First-principles data

* O monovacancy close to the am-Al<sub>2</sub>O<sub>3</sub>/beta-Ga<sub>2</sub>O<sub>3</sub>(-201) heterointerface, at a depth of 4.4 Å in amorphous Al<sub>2</sub>O<sub>3</sub> from interface 2, 3-fold coordinated by Al: HISS (remark: one site in one model; a nearby site is lower; a lower state of another sort isn't counted; a lower structure may be missing; the same calculation in HSE06 missed its lab check) ε(+2/+1) above the β-Ga<sub>2</sub>O<sub>3</sub> valence band maximum 4.83 eV